Within rev-vdW-DF2, Pt₃VSe₆Te₂ in P3m1, No. 156 (+2% uniaxial strain along [11-20]) is found to have a calculated electronic band gap of 0.00 eV. C₅H₃IN₂O₂ in P1, No. 1 (at 4 GPa) was studied in HSE06+D3, where its calculated electronic band gap equals 2.20 eV. alpha-O in C2/m, No. 12 was studied in r2SCAN+rVV10, where its calculated electronic band gap equals 2.49 eV. SnS₂ in P2₁/c, No. 14 was studied in evGW@r2SCAN, where its calculated electronic band gap equals 3.46 eV. In the lab, SnS2 (2H) shows a band gap of 2.18 eV. Sn₄Fe in P4/mcc, No. 124 (+0.5% biaxial strain in the (001) plane) was studied in hybrid DFT (HSE06), where its calculated electronic band gap equals 0.00 eV. Within DFT-PBEsol, Ag2CdGeS2Se2 in Fmm2 (remark: doubtful: the gap is so narrow that the bands may be crossed or inverted) is found to have a calculated electronic band gap of 0.03 eV. Within DFT-PBEsol, Ti7Co in Im-3m is found to have a calculated electronic band gap of 0.00 eV. MgHg3S2Se2 in Fmm2 was studied in M08-HX, where its calculated electronic band gap equals 3.22 eV. WAlInSe₆ in P-31c, No. 163 was studied in DFT (r2SCAN), where its calculated electronic band gap equals 0.00 eV. Al₅NiAgRh in P3m1, No. 156 was studied in hybrid DFT (HSE06), where its calculated electronic band gap equals 0.00 eV. ordered MgGeSb₀.₅P₀.₅As in P1, No. 1 was studied in mBJ, where its calculated electronic band gap equals 1.37 eV. Within PBEsol+DMFT, ZnNi₂Sc₂ in Immm, No. 71 (-1.5% biaxial strain in the (010) plane) is found to have a calculated electronic band gap of 0.00 eV.